First-principles data

Task: estimate the r²SCAN+rVV10 result for a surface Pt atom (bonded to 12 Pt; 3.5 Å below the surface's top heavy atom; one of 16 alike) of Pt(111) with a quarter monolayer of O adsorbed at fcc hollows in a (2×2) pattern.
Answer: shortest Pt-Pt bond distance 2.75 angstrom and Pt-Pt bond length (max) 2.87 angstrom